Computed values

| Crystal | Symmetry | Case | Functional | Remark | Result |
|---|---|---|---|---|---|
| a free-standing (-111) film of 5 cation layers cut from monoclinic (P21/c) HfO2 | - | with 1 × (O replaced by 2 Cl) on each face per 44 Å² cell | one-shot HSE06 on r²SCAN+rVV10 orbitals and geometries | not checked against measurements; the k-mesh can miss a band edge | ionisation energy (mean of both faces) 8.25 eV; electron affinity (mean of both faces) 2.95 eV; theoretical band gap (counting any surface states) 5.30 eV |
| gas-phase reaction Ni(acac)2 → Ni(acac) + acac | - | acac: acetylacetonato | a collision-limit estimate on PBE0-D3(BJ) | not checked against measurements; a ground state's spin is unsure | log10 of an upper bound on the high-pressure rate constant in s⁻¹ (200 °C) -17.9; log10 of an upper bound on the high-pressure rate constant in s⁻¹ (300 °C) -11.0; log10 of an upper bound on the high-pressure rate constant in s⁻¹ (400 °C) -6.1 |
| α-cobalt metal | - | vacancy-mediated ruthenium diffusion on the cobalt sublattice, path: the lowest for long-range travel | DFT (PBEsol) | a rival form or path lies close; the same calculation in RPBE missed its lab check | lowest principal value of the saddle's elastic dipole less the ground state's orientation average (positive if it expands the crystal) -2.1 eV; middle principal value of the saddle's elastic dipole less the ground state's orientation average (positive if it expands the crystal) 3.7 eV; highest principal value of the saddle's elastic dipole less the ground state's orientation average (positive if it expands the crystal) 6.9 eV |
| alpha-quartz SiO2 | P3221 | C on Si's site, charge +1, spin 1/2, about C1 symmetry, nucleus: Si with 4 O at 1.61 to 1.62 Å, 4.15 Å from the atom with the most spin | PBEsol on HSE06 geometries | - | net spin on the atom (in its Voronoi cell) 0.000 electrons |
| Si(100)-(2×1), with one H on each dimer atom | - | reaction Si-H* + SiH3(NSi2H6) → Si-NSi2H6* + SiH4 (ligand's swap with surface hydrogen), 1.18 nm² cell | RPBE//r²SCAN+rVV10 | not checked against measurements | adsorption energy before reaction (negative if bound) 0.36 eV; reaction energy (from the separated reactants to the separated products) 0.48 eV; reaction energy (from the separated reactants to the adsorbed products, before desorption) 0.70 eV; desorption energy of the gaseous product -0.22 eV |
| reaction cyclo[C(CCH)CCHCHCHCH]* → cyclo[C(C)CCHCHCHCH]* + CH* on Mo(110) precovered with 10.7 O per nm² | - | surface cell area 1.12 nm² | RPBE//rev-vdW-DF2 | not checked against measurements; the layer rearranges into a higher form than its reference, and a lower one may exist; the layer has a lower arrangement that the search missed | reaction energy (each species adsorbed separately) 0.17 eV |
| dissociative ionization of gaseous HfHF₃ into HfHF₂ + F⁺ + 2 e⁻ by electron impact | - | - | B2GP-PLYP-D3(BJ)//ωB97X-D3(BJ) | not checked against measurements | thermochemical threshold energy at 0 K 24.49 eV |
| SiHMe3 adsorbed on bare W(110) | - | adsorbed without dissociation, 0.88/nm² | r²SCAN+rVV10 | at best metastable, as a reacted form is lower in r2SCAN+rVV10 | net Bader charge on the adsorbate -0.06 e; work function change on adsorption -0.57 eV |
| interstitial F in amorphous In-Zn oxide (In:Zn = 2:1) | - | at a site where it rests at charge -1 as a fluoride ion, with F bonded to In at 2.17 Å, In at 2.24 Å, Fermi level at the conduction band minimum, against ½F2 | DFT (r2SCAN) | a learned potential made the glass; not checked against measurements; one site in one model | formation energy (charge -1) -2.40 eV |
| N-doped antipolar Pbca Hf₀.₅Zr₀.₅O₂ (6.25% of anion sites) with charge-compensating vacancies on 3.12% of the O sites | - | 0 GPa, Hf₁₆Zr₁₆O₅₈N₄ quasirandom supercell, single configuration | HSE06 on r²SCAN+rVV10 geometries | not checked against measurements | theoretical band gap (counting any defect levels) 4.20 eV |
| reaction cyclo[C(CH2CH3)CH2CH2CH2CH]* → cyclo[C(CH2CH3)CH2CH2CHCH]* + H* on Ni/Si-terminated NiSi(010) (axes b < a < c) | - | - | harmonic transition-state theory on rev-vdW-DF2 | this method missed its lab check on barriers | log10 of the forward rate constant in s⁻¹ (200 °C) 1.1; log10 of the forward rate constant in s⁻¹ (300 °C) 3.1; log10 of the forward rate constant in s⁻¹ (400 °C) 4.6; log10 of the backward rate constant in s⁻¹ (300 °C, per site at unit coverages) 5.5; log10 of the reaction probability per collision from the gas (300 °C) 0.0 |
| an isolated pair of neutral Ar and Hg atoms | - | lowest electronic state found, head-on collision, by centre-of-mass energy | scalar-relativistic CCSD(T) | not checked against measurements | distance of closest approach (at 1 eV) 2.495 Å; distance of closest approach (at 3 eV) 2.141 Å; distance of closest approach (at 10 eV) 1.761 Å; distance of closest approach (at 30 eV) 1.442 Å; distance of closest approach (at 100 eV) 1.121 Å; distance of closest approach (at 300 eV) 0.864 Å |
| amorphous oxide with a metal composition of In:Ga:Zn = 1:1:2 | - | O atom (neighbours Zn at 1.98 Å (which has 4 O), Zn at 2.00 Å (4 O), In at 2.17 Å (6 O), In at 2.22 Å (6 O); 4.87 Å from the defect) at interstitial H (charge 0; as H on metal; nearest metals Zn at 1.7 Å, Zn at 2.0 Å, Ga at 2.6 Å, Ga at 3.3 Å and In at 3.3 Å) | HSE06 on r²SCAN geometries | a learned potential made the glass; the structure isn't a minimum in HSE06; this form is never the stable one in HSE06 | net s spin on the atom (in its PAW sphere) 0.001 electrons; net p spin on the atom (in its PAW sphere) 0.045 electrons |
| gaseous Ru(dmae)2 | - | name: bis(2-dimethylaminoethoxo)ruthenium | binary-encounter-Bethe (BEB) theory on Hartree-Fock orbitals with an ωB97M-V threshold | not checked against measurements; Hartree-Fock's electronic state may differ from DFT's; a ground state's spin is unsure | electron-impact ionization rate coefficient (Maxwellian electrons, kT = 2 eV) 1.5e-15 m³/s; electron-impact ionization rate coefficient (Maxwellian electrons, kT = 3 eV) 8.4e-15 m³/s; electron-impact ionization rate coefficient (Maxwellian electrons, kT = 5 eV) 4.6e-14 m³/s; electron-impact ionization rate coefficient (Maxwellian electrons, kT = 10 eV) 2.3e-13 m³/s |
| gas-phase dissociation Ru(acac)(CO)2 → Ru(CO)2 + acac | - | acac: acetylacetonato | PBE0-D3(BJ)//ωB97X-D3(BJ) | not checked against measurements | bond dissociation energy at 0 K 4.35 eV |
| an isolated pair of neutral Ne and Pb atoms | - | lowest electronic state found, head-on collision, by centre-of-mass energy | scalar-relativistic MP2 | not checked against measurements; lacks spin-orbit coupling, which matters here | distance of closest approach (at 1 eV) 2.111 Å; distance of closest approach (at 3 eV) 1.841 Å; distance of closest approach (at 10 eV) 1.548 Å; distance of closest approach (at 30 eV) 1.291 Å; distance of closest approach (at 100 eV) 1.020 Å |
| amorphous oxide with a metal composition of In:Ga:Zn = 5:1:6 | - | O atom (bonded to 1 In and 2 Zn; 2.64 Å from the defect) at an O vacancy holding one H (charge +1; as H on metal; the missing O was bonded to 2 In and 2 Zn; nearest metals Zn at 2.0 Å, In at 2.2 Å, Zn at 2.2 Å, In at 2.3 Å and Ga at 3.7 Å) | LAK on r²SCAN geometries | such values missed their lab check; a learned potential made the glass | quadrupole coupling C_Q of ¹⁷O 3.99 MHz |
| Pca2₁ ZrO₂ with 6.25% La on cation sites, compensated by vacancies on 1.56% of O sites | - | single-domain (111) epitaxial film at +2% in-plane biaxial strain, single Zr₃₀La₂O₆₃ SQS, 1 ∥ long axis, 3 ∥ polarization defined relative to the fluorite phase | DFT (PBEsol) | not checked against measurements | elastic constant C44 68 GPa; elastic constant C55 50 GPa; elastic constant C66 80 GPa |
| a-InGaZnO₄ model prepared by cooling at 3 K/ps | - | O atom (bonded to 2 In, 1 Ga and 1 Zn at 1.88 to 2.26 Å), quenched, defect-free, sample ID 7 | HSE06 on r²SCAN geometries | such values missed their lab check; a learned potential made the glass | quadrupole coupling C_Q of ¹⁷O -2.51 MHz |
| tantalum metal (Ta) | Im3̄m, #229 | under uniaxial tension along [100], all other stress components relaxed | DFT (PBEsol) | - | true tensile stress (at 1% tensile strain) 1.57 GPa; true tensile stress (at 2.5% tensile strain) 3.88 GPa; true tensile stress (at 5% tensile strain) 7.25 GPa; true tensile stress (at 7.5% tensile strain) 9.82 GPa; true tensile stress (at 10% tensile strain) 12.2 GPa; true tensile stress (at 12.5% tensile strain) 13.9 GPa |
| hydrogenated amorphous silicon carbonitride (SiCN:H) with 21% H (modelled as Si46N32C26H28) | - | reaction Si-C + NH3 → Si-NH2 + H-C of one molecule with one Si-C bond, at one 1.91 Å bond picked as typical, with the attacked Si bonded to 2 N and 2 C, and the leaving C to 4 Si at angles of 98°, 118° and 137° to the bond, at the transition state | r²SCAN+rVV10 | the glass is a bond-switching model | Bader charge of the attacked Si 2.84 e; Bader charge of the leaving C -2.43 e; Bader charge of the molecule's N -1.52 e; Bader charge of the transferred H 0.30 e |
| ruthenium monoaluminide (RuAl) | Pm3̄m, #221 | random distribution of Mo on the Al sublattice, defect-to-lattice-site ratio 11.8:100, corresponding to 24% of the aluminum positions | DFT (PBEsol) | - | shortest distance from Mo to the nearest Mo 3.00 Å; shortest distance from Mo to the nearest Al 2.86 Å; shortest distance from Mo to the nearest Ru 2.46 Å; shortest distance from Al to the nearest Al 2.90 Å; shortest distance from Al to the nearest Ru 2.53 Å; shortest distance from Ru to the nearest Ru 2.94 Å |
| the gas-phase dissociation NiO → Ni + O | - | - | PBE0-D3(BJ)//ωB97X-D3(BJ) | not checked against measurements; the double hybrid and the other functionals disagree | bond dissociation energy at 0 K 3.58 eV |
| O vacancy at the 180° domain wall on (010) in polar orthorhombic (Pca2₁) Hf₀.₅Zr₀.₅O₂ | - | cations ordered in alternating (001) layers, wall conserving the tetragonal pattern and polar-layer registry, q = 0 defect on a 3-coordinate O site, (0.25, 0.75, 0.25) in the paraelectric parent cell, one per 53 Å² of wall, switching path with O inside its cation tetrahedron throughout | r²SCAN+rVV10 | not checked against measurements | barrier for the wall to step through the defect (easier direction) 0.027 eV; barrier for the wall to step through the defect (harder direction) 0.055 eV; highest overall climb for the wall to pass the defect (easier direction) 0.215 eV; highest overall climb for the wall to pass the defect (harder direction) 0.243 eV; barrier for the same area of wall without the defect 0.141 eV |
| the D022 Al3Nb(112) / 7 atomic planes of Ta-terminated rock-salt TaN(111) / D022 Al3Nb(112) junction | - | listed from the bottom up, matched at 3:10:3 surface cells, strained by up to 1.4%, each crystal's close-packed rows turned from the last one's by 28° then 28°, the two leads aligned | DFT (PBEsol) | the same calculation in r2SCAN missed its lab check; an idealized interface; a lower structure may exist | work of adhesion (between the TaN and the upper Al3Nb) 4.18 J/m² |
| the aqueous cleavage of the P-O bond of PO(OH)2-OPO(OH)2 (a cluster model of phosphosilicate glass) by acid hydrolysis with H3O⁺ | - | 3 further explicit waters, etchant at 1 mol/L, associative path | r²SCAN-D4/SMD//B3LYP-D4 | this method missed its lab check; in ωB97M-V/SMD it lies below a neighboring minimum, so is no barrier from that side; probably too high, as the hydronium must stay beside the bond | Gibbs energy of the first transition state relative to the separated reactants (P-O forms and H transfer, 25 °C) 67.7 kJ/mol |
| aqueous cleavage of the Si-O bond of Si(OH)2F-OSi(OH)3 (a cluster model of SiO2) by water (helped by NH4⁺) | - | 3 additional explicit H₂O, etchant at 1 mol L⁻¹, associative reaction path | B3LYP-D4/C-PCM | this method missed its lab check | Gibbs energy rise at 25 °C (between the two points that set ωB97M-V's barrier) 51.3 kJ/mol |
| hcp-Os symmetric tilt GB, GB plane (112̄2), tilt axis [11̄00] | - | - | DFT (r2SCAN) | not checked against measurements | work of separation to the crystal's plain, relaxed faces 7.25 J/m²; work of cleaving the perfect crystal on the boundary's planes 8.14 J/m² |
| bond scission step CH₂N* → CH₂* + N* on the Mo/N-terminated (001) facet of β-Mo₂N | - | - | optB88-vdW//rev-vdW-DF2 | not checked against measurements | reaction energy (each species adsorbed separately) -0.28 eV |
| Sn5 cluster adsorbed on clean alpha-Al₂O₃(0001) | - | lowest-energy structure found, unreacted with the surface | rev-vdW-DF2 | the same calculation in r2SCAN+rVV10 missed its lab check; the flat form isn't level | binding energy per atom against isolated adatoms (positive if bound) 0.97 eV; energy to detach one atom as an isolated adatom 1.05 eV; energy to split into adsorbed clusters of 3 and 2 atoms 1.29 eV |
| pair of neutral Br and Sb atoms in vacuum | - | spin-polarized (unrestricted), lowest state found | scalar-relativistic PBE0 | unlike r2SCAN's | net number of unpaired spins (0.6 Å apart) 2 |
| BMe3 adsorbed on bare CoSi2(111), ending in a Si-Co-Si trilayer | - | adsorbed without dissociation, 0.91/nm² | r²SCAN+rVV10 | - | net Bader charge on the adsorbate -0.05 e; work function change on adsorption -0.14 eV |